DFT results

Co2 Ta1 Y2 [Immm], +1.5% biaxial strain parallel to (001); SevenNet-0 (machine-learned potential); mean atomic volume 19.4 A^3/atom
NaZr2Cl6 [P-31m], on the lattice of NaTi2Cl6; PBEsol (remark: doubtful: it relaxed to a cell whose proportions differ from the given one's by over 8%); theoretical Eg 0.00 eV
K1 O2 Yb1 [R-3m], at the lattice parameters of RbYbO2; DD-RSH-CAM (remark: 4f levels left out); theoretical Eg 6.57 eV
CoNiFe6 [Cmmm]; PET-OMat-S (machine-learned potential); mean atomic volume 11.4 A^3/atom
La1 Pb2 Pt1 Si1 [I4mm], +1.2% axial strain in the [110] direction; r2SCAN; lattice parameter along the a axis 4.809 Å; c-axis length 10.75 Å; mass per unit volume 10.38 g/cm³; mean NN distance 2.723 Å; distance from lead to the closest atom in its first coordination shell 2.792 Å; largest Pb–ligand distance in the first coordination shell 2.934 Å
cubic K2TeBr6, -3% axial strain in the [001] direction; HSE06; theoretical minimum direct band gap 2.865 eV; harmonic mean of the directional hole effective masses 1.236 m_0; E_strained − E_unstrained 1.080 meV per atom; σ (uniaxial, tension positive) -0.311 GPa
Cl2 Ga1 I2 Y1 [P-1], +2% biaxial (001) strain at constant perpendicular cell length; vdW-DF (remark: doubtful); average electron effective mass 1.39 m_0
CaPb2Te3 [C2/c]; PBEsol; mean atomic volume 32.9 A^3/atom
Cs1 S2 Sc1 [P63/mmc], at the lattice parameters of CsTmS2; PBEsol+SOC; theoretical Eg 1.65 eV
Cs4 S3 Se2 Te1 [Cc], 62% unlike-species pairs, P1 ordering; PET-MAD-S 1.6 (machine-learned potential); Voigt–Reuss–Hill shear modulus 6.56 GPa; E_Hill 16.70 GPa; Γ-point frequency of the computational cell's topmost phonon branch 361.8 1/cm; Poisson's ratio (Voigt–Reuss–Hill average) 0.273; isotropic aggregate VP 2.301 km/s; shear sound speed (polycrystalline) 1.285 km/s
C6H12AgN2O8 [P-1], +2.4% biaxial strain parallel to (001); rVV10; mean atomic volume 9.4 A^3/atom
C14H14N4O4 [P-1], +3% biaxial strain parallel to (100); rVV10; theoretical minimum direct band gap 1.709 eV
Ta1 Zn2 [Fd-3m]; SevenNet-l3i5 (machine-learned potential); K0 144 GPa
CuAgAl2Te4 [P1], +2% biaxial strain in the (001) plane; HSE06; largest Al–ligand distance in the first coordination shell 2.845 Å; strain along the (001) plane normal -1.506 %
Cu2 Ga1 In1 Pd4 [I4/mmm]; LAK; density of electronic states g(E) within roughly 0.2 eV on either side of the Fermi level 0.218 states/eV per atom
Nb1 Ni2 Si4 Zr1 [P4mm]; LDA (remark: doubtful: it includes the strain energy of another functional's geometry); ΔHf -0.70 eV/atom
Mg2 Ni3 Si1 [R-3m]; MS-PBEl; ΔHf -0.44 eV/atom
Nb5 Se4 [I4/m]; GFN1-xTB (tight binding); density of electronic states g(E) within roughly 0.2 eV on either side of the Fermi level 1.504 states/eV per atom
orthorhombic HgO, +0.75% axial strain in the [100] direction; PBEsol+D3(BJ) (remark: doubtful: it relaxed to a cell whose proportions differ from the given one's by over 8%); E_strained − E_unstrained 0.156 meV per atom; σ (uniaxial, tension positive) 0.458 GPa
Hf1 Se8 V2 Zr1 [P2/m], under 2 GPa; rev-vdW-DF2; mean atomic volume 21.3 A^3/atom
H8 Sn1 [I-4m2], under 1 GPa; LDA; theoretical minimum direct band gap 4.017 eV
TaNb2Ni2Al7 [Cm], -1% biaxial strain in the (100) plane; r2SCAN; lattice parameter along the a axis 13.61 Å; lattice parameter b 5.341 Å; c-axis length 4.886 Å; mass per unit volume 6.310 g/cm³; mean NN distance 2.640 Å; distance from aluminum to the closest atom in its first coordination shell 2.594 Å
Cu3 Mn3 Se8 [R-3m], 120° spin configuration; WC; magnetization M 0.00 μ_B/atom
Cd3 Hg1 Se4 [Pm-3m]; r2SCAN; theoretical Eg 0.00 eV